First-principles data

GGA-PBEsol gives Hf₂InN (R3̄m) a C13 of 102.2 GPa, a C33 of 252.9 GPa, a C44 of 76.74 GPa, a ħω_p (directional average) of 4.076 eV, a bare in-plane plasma frequency ω_p,ab of 4.147 eV and a bare c-axis plasma frequency ω_p,c of 3.930 eV. SCAN predicts that Mg2Pb2SSe3 (P3m1) has an electron effective mass m* of 0.44 m0. GGA-PBEsol predicts that ZrCo₂As₂ (I4/mmm) (remark: without LO-TO splitting) has a maximum zone-center phonon frequency (no LO-TO splitting) of 330 1/cm. r²SCAN gives ordered Mg₁.₅Zn₀.₅SnO₄ (R3̄m) a crystal density of 5.278 g cm⁻³, a ⟨d_NN⟩ of 2.002 angstrom, a lattice parameter a of 6.084 angstrom, a c-axis length of 14.83 angstrom and a mean bond length between the Sn site and its 4 nearest neighbours of 1.969 angstrom. r²SCAN gives Bi₂O₂Te (I4/mmm) (remark: without LO-TO splitting) a maximum zone-center phonon frequency (no LO-TO splitting) of 392 1/cm. optB88-vdW gives WTlOBr4 (C2/m) (+1.6% biaxial strain in the (100) plane, other dimensions held) an average DOS within approximately ±0.2 eV of the Fermi level of 0.902 states/eV per atom. r²SCAN predicts that AuSnSb (F4̄3m) has a softest optical mode frequency at q = 0 (negative if unstable) of 75.53 1/cm. r²SCAN-L predicts that La₃FeSb (P4mm) has an average volume per atom of 28.9 A^3/atom.